{"compound": "monoclinic YInN2", "space_group": "C2/m, No. 12", "method": "DFT-r2SCAN", "hole mass (harmonic mean over directions) [m_e]": 0.629}